Calculated properties

ωB97X gives AlB$_3$N$_4$ (space group Cm) a theoretical smallest valence-to-conduction band gap at the same k-point of 9.575 eV. In the lab, unstrained CdGeAs2 (I-42d) shows a band gap of 0.53 eV (0 K). MVS gives CdGeAs2 (space group I-42d) (on the lattice of CdGeP2) a theoretical smallest valence-to-conduction band gap at the same k-point of 1.598 eV. HSE06@PBE predicts that Mg$_4$S$_2$SeTe (space group P3m1) (+1% equibiaxial strain in (0001)) has a theoretical smallest valence-to-conduction band gap at the same k-point of 2.313 eV. PBE0 predicts that Hg$_5$ZnSTe$_5$ (space group P3m1) has a theoretical smallest valence-to-conduction band gap at the same k-point of 0.558 eV. BEEF-vdW predicts that Cd3Zn2S2Te3 (space group Imm2) has a theoretical smallest valence-to-conduction band gap at the same k-point of 0.530 eV. AM05 predicts that cubic pyrochlore Ca$_2$Ta$_2$O$_7$ has a theoretical smallest valence-to-conduction band gap at the same k-point of 2.316 eV. AM05 gives RbVP2O8 (space group C2/m) a theoretical smallest valence-to-conduction band gap at the same k-point of 1.145 eV. r2SCAN0 gives Ge$_6$SnSi$_3$C$_6$ (space group Pm) (+1% equibiaxial strain in (001)) a theoretical smallest valence-to-conduction band gap at the same k-point of 1.571 eV. hybrid DFT (HSE06) predicts that beta-MoSi2 (space group P6222) (-1.5% uniaxial strain along [11-20], other dimensions held) has a theoretical smallest valence-to-conduction band gap at the same k-point of 1.113 eV, a median optical transition energy E$_{med}$ of 4.303 eV, an E$_{strain}$ of 4.612 meV per atom and a longitudinal stress in uniaxial tension (+) or compression (−) of -7.362 GPa. WC gives LiIO3 (space group P63) (+2% uniaxial strain along [0001]) a theoretical smallest valence-to-conduction band gap at the same k-point of 3.587 eV. hybrid DFT (HSE06) gives Cd$_2$Zn$_2$SeTe$_3$ (space group P$\bar{4}$m2) a theoretical smallest valence-to-conduction band gap at the same k-point of 1.645 eV and a median optical transition energy E$_{med}$ of 5.461 eV. DFT (PBEsol) gives HfZr$_2$Ti$_2$O$_{10}$ (space group R3m) (10 GPa) a theoretical smallest valence-to-conduction band gap at the same k-point of 1.880 eV.